Calculations on the aqueous reaction in which F⁻ breaks the Ge-Ge bond of the Ge model cluster GeH<sub>2</sub>(GeH<sub>3</sub>)-GeH<sub>3</sub> (1 further explicit water, etchant at 1 mol/L, direct path with no adduct) with ωB97M-V/SMD//B3LYP-D4 (remark: this method missed its lab check; with so few waters the barrier may be far off; ωB97M-V's barriers for Ge and SiGe are far above those from measured etch rates) yield a gas-phase electronic energy component of the Gibbs free energy of activation at 25 °C of -34.1 kJ/mol, a continuum solvation contribution to ΔG‡ at 25 °C of 130.0 kJ/mol, a ZPE part of the Gibbs barrier (25 °C) of -10.6 kJ/mol, a thermal enthalpy term ΔH‡_therm of the Gibbs energy of activation at 25 °C of 2.2 kJ/mol and an entropy correction (-TΔS) to the Gibbs activation energy at 25 °C of 35.7 kJ/mol. With ωB97M-V/SMD//B3LYP-D4, we obtain for Si(SiH<sub>3</sub>)(OH)<sub>2</sub>-H + HF + H<sub>3</sub>O⁺ (aq), Si-H bond cleavage (Si cluster) (3 further explicit waters, etchant at 1 mol/L, its parts already together, associative path) (remark: this method missed its lab check) a gas-phase electronic energy component of the Gibbs free energy of activation at 25 °C of 42.5 kJ/mol, a continuum solvation contribution to ΔG‡ at 25 °C of -32.7 kJ/mol, a ZPE part of the Gibbs barrier (25 °C) of 5.3 kJ/mol, a thermal enthalpy term ΔH‡_therm of the Gibbs energy of activation at 25 °C of -0.1 kJ/mol and an entropy correction (-TΔS) to the Gibbs activation energy at 25 °C of 52.5 kJ/mol. Calculations on the aqueous cleavage of the Al-P bond of Al(OH)2(H2O)-PH2 (a cluster model of AlP) by OH⁻ (3 further explicit waters, etchant at 1 mol/L, hydrolysis) with ωB97M-V/SMD//B3LYP-D4 (remark: this method missed its lab check; the metal has fewer neighbors than in many solids, so may react far more easily than its film; the metal may hold too few waters; ωB97M-V's barriers on metals are below measured ones) yield a gas-phase electronic energy component of the Gibbs free energy of activation at 25 °C of 76.0 kJ/mol, a continuum solvation contribution to ΔG‡ at 25 °C of -37.1 kJ/mol, a ZPE part of the Gibbs barrier (25 °C) of -7.0 kJ/mol, a thermal enthalpy term ΔH‡_therm of the Gibbs energy of activation at 25 °C of -0.4 kJ/mol and an entropy correction (-TΔS) to the Gibbs activation energy at 25 °C of -0.9 kJ/mol. With ωB97M-V/SMD//B3LYP-D4, we obtain for aqueous-phase acidic hydrolysis of the silicon–nitrogen bond by H<sub>3</sub>O⁺ in silicon nitride modeled as the Si(NH<sub>2</sub>)<sub>3</sub>-NH<sub>2</sub> cluster (6 further explicit waters, etchant at 1 mol/L, associative path) (remark: this method missed its lab check; ωB97M-V's Si-N barriers are far below those from measured etch rates) a gas-phase electronic energy component of the Gibbs free energy of activation at 25 °C of 24.5 kJ/mol, a continuum solvation contribution to ΔG‡ at 25 °C of 42.0 kJ/mol, a ZPE part of the Gibbs barrier (25 °C) of -19.7 kJ/mol, a thermal enthalpy term ΔH‡_therm of the Gibbs energy of activation at 25 °C of 5.7 kJ/mol and an entropy correction (-TΔS) to the Gibbs activation energy at 25 °C of -13.7 kJ/mol. With ωB97M-V/SMD//B3LYP-D4, we obtain for the aqueous oxidation of the Ge-Ge bond of GeH2(GeH3)-GeH3 (a cluster model of germanium) by H2O2 with F⁻ (3 further explicit waters, etchant at 1 mol/L, its parts already together, one-step oxidation) (remark: this method missed its lab check; ωB97M-V's barriers for Ge and SiGe are far above those from measured etch rates) a gas-phase electronic energy component of the Gibbs free energy of activation at 25 °C of 65.5 kJ/mol, a continuum solvation contribution to ΔG‡ at 25 °C of 56.0 kJ/mol and a thermal enthalpy term ΔH‡_therm of the Gibbs energy of activation at 25 °C of 1.3 kJ/mol. Calculations on the cleavage of the Si–O bond in Si(OH)<sub>3</sub>-OSi(CH<sub>3</sub>)<sub>3</sub> (a model cluster for a silylated oxide or low-k dielectric) by aqueous HF<sub>2</sub>⁻ (3 further explicit waters, etchant at 1 mol/L, associative path) with ωB97M-V/SMD//B3LYP-D4 (remark: this method missed its lab check) yield a gas-phase electronic energy component of the Gibbs free energy of activation at 25 °C of -20.2 kJ/mol, a continuum solvation contribution to ΔG‡ at 25 °C of 39.6 kJ/mol, a ZPE part of the Gibbs barrier (25 °C) of 11.2 kJ/mol, a thermal enthalpy term ΔH‡_therm of the Gibbs energy of activation at 25 °C of 2.1 kJ/mol and an entropy correction (-TΔS) to the Gibbs activation energy at 25 °C of 50.8 kJ/mol. With ωB97M-V/SMD//B3LYP-D4, we obtain for the aqueous cleavage of the Si-N bond of Si(NH2)2(OH)-NH2 (a cluster model of silicon nitride) by water (helped by NH3) (3 further explicit waters, etchant at 1 mol/L, direct path with no adduct) (remark: this method missed its lab check; ωB97M-V's Si-N barriers are far below those from measured etch rates) a gas-phase electronic energy component of the Gibbs free energy of activation at 25 °C of 34.9 kJ/mol, a continuum solvation contribution to ΔG‡ at 25 °C of -39.2 kJ/mol, a ZPE part of the Gibbs barrier (25 °C) of 13.3 kJ/mol, a thermal enthalpy term ΔH‡_therm of the Gibbs energy of activation at 25 °C of -1.3 kJ/mol and an entropy correction (-TΔS) to the Gibbs activation energy at 25 °C of 51.2 kJ/mol. With ωB97M-V/SMD//B3LYP-D4, we obtain for the aqueous cleavage of the Si-O bond of Si(OH)F2-OH by two HF (3 further explicit waters, etchant at 1 mol/L, its parts already together, associative path) (remark: this method missed its lab check) a gas-phase electronic energy component of the Gibbs free energy of activation at 25 °C of 1.4 kJ/mol, a continuum solvation contribution to ΔG‡ at 25 °C of -21.5 kJ/mol, a ZPE part of the Gibbs barrier (25 °C) of 4.9 kJ/mol, a thermal enthalpy term ΔH‡_therm of the Gibbs energy of activation at 25 °C of -2.2 kJ/mol and an entropy correction (-TΔS) to the Gibbs activation energy at 25 °C of 57.0 kJ/mol. With ωB97M-V/SMD//B3LYP-D4, we obtain for the cleavage of the Si–Ge bond by aqueous HF<sub>2</sub>⁻ in the Si(GeH<sub>3</sub>)(OH)<sub>2</sub>-GeH<sub>3</sub> cluster model of SiGe (6 further explicit waters, etchant at 1 mol/L, associative path) (remark: this method missed its lab check; ωB97M-V's barriers for Ge and SiGe are far above those from measured etch rates) a gas-phase electronic energy component of the Gibbs free energy of activation at 25 °C of -42.3 kJ/mol, a continuum solvation contribution to ΔG‡ at 25 °C of 30.4 kJ/mol, a ZPE part of the Gibbs barrier (25 °C) of 5.4 kJ/mol, a thermal enthalpy term ΔH‡_therm of the Gibbs energy of activation at 25 °C of 0.1 kJ/mol and an entropy correction (-TΔS) to the Gibbs activation energy at 25 °C of 55.4 kJ/mol. Calculations on the aqueous cleavage of the Si-O bond of Si(OH)2F-OH by H3PO4 with H3O⁺ (3 further explicit waters, etchant at 1 mol/L, its parts already together, associative path) with ωB97M-V/SMD//B3LYP-D4 (remark: this method missed its lab check) yield a gas-phase electronic energy component of the Gibbs free energy of activation at 25 °C of -49.4 kJ/mol, a continuum solvation contribution to ΔG‡ at 25 °C of 21.4 kJ/mol, a ZPE part of the Gibbs barrier (25 °C) of 14.4 kJ/mol, a thermal enthalpy term ΔH‡_therm of the Gibbs energy of activation at 25 °C of -7.0 kJ/mol and an entropy correction (-TΔS) to the Gibbs activation energy at 25 °C of 68.6 kJ/mol. Calculations on the aqueous cleavage of the Ge-O bond of GeH(GeH3)2-OH (a cluster model of germanium) by H3PO4 (3 further explicit waters, etchant at 1 mol/L, associative path) with ωB97M-V/SMD//B3LYP-D4 (remark: this method missed its lab check; rough, as its top isn't a saddle) yield a gas-phase electronic energy component of the Gibbs free energy of activation at 25 °C of -0.1 kJ/mol, a continuum solvation contribution to ΔG‡ at 25 °C of -7.7 kJ/mol, a ZPE part of the Gibbs barrier (25 °C) of 4.9 kJ/mol and a thermal enthalpy term ΔH‡_therm of the Gibbs energy of activation at 25 °C of 2.0 kJ/mol. With ωB97M-V/SMD//B3LYP-D4, we obtain for the breaking of the Si–O bond by an aqueous OH⁻ ion in a Si(OSiH<sub>3</sub>)<sub>2</sub>(NH<sub>2</sub>)-OSiH<sub>3</sub> cluster representing silicon oxynitride (3 further explicit waters, etchant at 1 mol/L, associative path) (remark: this method missed its lab check; probably overstates the barrier, as another protonated group would leave first) a gas-phase electronic energy component of the Gibbs free energy of activation at 25 °C of -11.3 kJ/mol, a ZPE part of the Gibbs barrier (25 °C) of -4.7 kJ/mol, a thermal enthalpy term ΔH‡_therm of the Gibbs energy of activation at 25 °C of -2.9 kJ/mol and an entropy correction (-TΔS) to the Gibbs activation energy at 25 °C of 5.1 kJ/mol. With ωB97M-V/SMD//B3LYP-D4, we obtain for the aqueous cleavage of the Si-O bond of SiF3-OPO(OH)2 (a cluster model of phosphosilicate glass) by water (helped by H3PO4) (3 further explicit waters, etchant at 1 mol/L, associative path) (remark: this method missed its lab check) a gas-phase electronic energy component of the Gibbs free energy of activation at 25 °C of 30.9 kJ/mol, a continuum solvation contribution to ΔG‡ at 25 °C of 8.8 kJ/mol, a ZPE part of the Gibbs barrier (25 °C) of 2.3 kJ/mol, a thermal enthalpy term ΔH‡_therm of the Gibbs energy of activation at 25 °C of -3.4 kJ/mol and an entropy correction (-TΔS) to the Gibbs activation energy at 25 °C of 5.1 kJ/mol. Calculations on the oxidative attack of peracetic acid on the Ge–Sn bond of Ge(OH)<sub>3</sub>–SnH<sub>3</sub> (a cluster mimicking GeSn) in aqueous medium (3 further explicit waters, etchant at 1 mol/L, multistep oxidation) with ωB97M-V/SMD//B3LYP-D4 (remark: this method missed its lab check) yield a gas-phase electronic energy component of the Gibbs free energy of activation at 25 °C of -9.6 kJ/mol, a ZPE part of the Gibbs barrier (25 °C) of 4.7 kJ/mol, a thermal enthalpy term ΔH‡_therm of the Gibbs energy of activation at 25 °C of -2.3 kJ/mol and an entropy correction (-TΔS) to the Gibbs activation energy at 25 °C of 61.2 kJ/mol. With ωB97M-V/SMD//B3LYP-D4, we obtain for the cleavage of the Ge–Si bond by aqueous HF<sub>2</sub>⁻ in the Ge(OH)F<sub>2</sub>-SiH<sub>3</sub> cluster model of SiGe (3 further explicit waters, etchant at 1 mol/L, associative path) (remark: this method missed its lab check; ωB97M-V's barriers for Ge and SiGe are far above those from measured etch rates) a gas-phase electronic energy component of the Gibbs free energy of activation at 25 °C of 134.0 kJ/mol, a continuum solvation contribution to ΔG‡ at 25 °C of 28.9 kJ/mol, a ZPE part of the Gibbs barrier (25 °C) of -14.8 kJ/mol, a thermal enthalpy term ΔH‡_therm of the Gibbs energy of activation at 25 °C of -3.4 kJ/mol and an entropy correction (-TΔS) to the Gibbs activation energy at 25 °C of 5.6 kJ/mol. With ωB97M-V/SMD//B3LYP-D4, we obtain for the aqueous cleavage of the Si-N bond of Si(NH2)2F-NHSiH3 (a cluster model of silicon nitride) by H2PO4⁻ (3 further explicit waters, etchant at 1 mol/L, associative path) (remark: this method missed its lab check; probably overstates the barrier, as another protonated group would leave first; rough, as its top isn't a saddle; B3LYP-D4 and ωB97M-V disagree, so the saddle may be misplaced; ωB97M-V's Si-N barriers are far below those from measured etch rates) a gas-phase electronic energy component of the Gibbs free energy of activation at 25 °C of 171.2 kJ/mol, a continuum solvation contribution to ΔG‡ at 25 °C of -84.0 kJ/mol, a ZPE part of the Gibbs barrier (25 °C) of -16.2 kJ/mol, a thermal enthalpy term ΔH‡_therm of the Gibbs energy of activation at 25 °C of 1.7 kJ/mol and an entropy correction (-TΔS) to the Gibbs activation energy at 25 °C of -7.4 kJ/mol.